{"formula": "Ta2NbN3", "sg": "R32", "xc": "WC", "remark": "doubtful: it includes the strain energy of another functional's geometry", "ΔE_mix vs. P-6m2 TaN and P-6m2 NbN [meV atom⁻¹]": -2.745}